ωB97M-V//r2SCAN+rVV10 predicts that the reaction O-[C3H9Si]* + Ir(acac)3 → O-Ir(acac)2* + [C3H9Si]acac (Ir(acac)3 = tris(acetylacetonato)iridium) at a full inhibitor layer of (dimethylamino)trimethylsilane (bound by SiMe3(NMe2) + H* → SiC3H9* + C2H7N; 2.8 per nm²), less one molecule per cell, on OH-terminated amorphous SiO₂ (4.1 OH nm⁻²) (1.45 nm² surface unit cell) (remark: not checked against measurements; a higher saddle may lie on the way; one patch of a glass that a learned potential made; the slab has a lower form) has a transition-state level, with the zero of energy at the separated reactants of 1.82 eV and an activation energy from the adsorbed state of 2.75 eV.